DFT results

Within r2SCAN+rVV10, Al4 Cl3 P1 S3 [R-3m, No. 166] is found to have an E_form of -1.3 eV/atom. Co1 Sc1 Si2 [Cmcm, No. 63] was studied in r2SCAN, where its E_form equals -0.7 eV/atom. K1 O8 V3 [Pc, No. 7] was studied in r2SCAN+rVV10, where its E_form equals -2.5 eV/atom. Within r2SCAN, Ni3InSn4Sb [P3m1] is found to have an E_form of 0.0 eV/atom. I8 Mg5 Se3 Sn2 [P-3m1, No. 164] was studied in r2SCAN+rVV10, where its E_form equals -1.1 eV/atom. Within r2SCAN, La4Sb3H3 [I-43d] is found to have an E_form of -1.0 eV/atom. Within MS2, Cs18 O17 Ti4 [P-1, No. 2] is found to have an E_form of -2.0 eV/atom. Within r2SCAN, C14 Cr3 Te6 [P-3, No. 147] is found to have an E_form of -0.1 eV/atom.